First-principles data

compound  case  functional  d(Ge–H) of the breaking bond [Å]  Mayer bond order of the breaking Ge–H bond  bond-forming N···H distance [Å]  Mayer bond order (MBO) of the N–H bond being formed
gas-phase GeH₄ + NH₂ → GeH₃ + NH₃ abstraction transition state  doublet PES  ωB97X-D3(BJ)  1.61  0.78  1.58  0.22